Computed values

According to HSE06+D3(BJ)//r2SCAN+rVV10, a 6-atom Zn cluster on α-cristobalite SiO2(101) with 2.4 OSiMe3 and 2.4 OH per nm² (unreacted with the surface) (remark: the same calculation in r2SCAN+rVV10 missed its lab check; may include a change of the surface itself; an atom lies within the surface; the flat form isn't level) has an E$_{upright}$/heaped − E$_{flat}$ of -0.56 eV. At the PBEsol level, a 5-atom Fe cluster on bare β-Si3N4(0001) (unreacted with the surface) (remark: the same calculation in r2SCAN+rVV10 missed its lab check; an atom lies within the surface; the surface is metastable, as it has a lower form) shows an E$_{upright}$/heaped − E$_{flat}$ of 0.04 eV.